First-principles data

| Crystal | Space group | System | Method | Result |
|---|---|---|---|---|
| Ag3Cu | R-3m, No. 166 | - | r²SCAN | energy of formation 0.1 eV/atom |
| CsScMnBr6 | P312, No. 149 | substitutional Cl impurity at the Br site, 5.56% Cl | PBEsol+U | net spin moment of the cell 15 μB; largest spin moment on one atom 4.608 μB |